Q: What does r2SCAN+rVV10 give for LiAgCl2 (R-3m, No. 166) (-1% uniaxial strain along [0001])?
A: The mean electron effective mass is 0.40 electron masses.

Q: What does RPBE+D3 give for bismuth antimonate (BiSbO4) (Cmmm, No. 65)?
A: The calculated band gap is 0.9 eV.

Q: What does PBE+D3(BJ) give for CaZrO2I2 (P4mm, No. 99) (at 0.5 GPa)?
A: The lattice constant a is 3.799 Å, the lattice constant c is 8.995 Å, the density is 5.335 g/cm³, the mean distance to the nearest neighbour is 2.517 Å, the shortest distance from Ca to its first shell of neighbours is 2.357 Å and the longest distance from Ca to its first shell of neighbours is 2.357 Å.

Task: estimate the DFT (PBEsol) result for TiRuCN (Cm, No. 8).
Answer: formation energy -0.5 eV per atom

Q: What does PET-MAD-S 1.6 (machine-learned potential) give for Sn4SiGe3 (P3m1) (+1.5% biaxial strain in the (0001) plane)?
A: The energy relative to the unstrained cell is 4.238 meV/atom and the mean in-plane stress, positive in tension is 1.573 GPa.

Q: What does DFT (PBE) give for LuGa3O6 (Cm, No. 8) (-1.2% biaxial strain in the (010) plane) (remark: doubtful)?
A: The hole mass (harmonic mean over directions) is 0.991 m_e.

Q: What does DFT (PBE) give for Au7Cu3 (C2, No. 5)?
A: The lattice constant a is 9.893 Å, the lattice constant b is 4.995 Å, the lattice constant c is 7.240 Å, the density is 15.64 g/cm³, the mean distance to the nearest neighbour is 2.732 Å and the β of the conventional cell is 111.3 °.

Task: estimate the PET-MAD-S 1.6+D3(BJ) (machine-learned potential) result for In4TeSe2S (P3m1, No. 156).
Answer: bulk modulus 29 GPa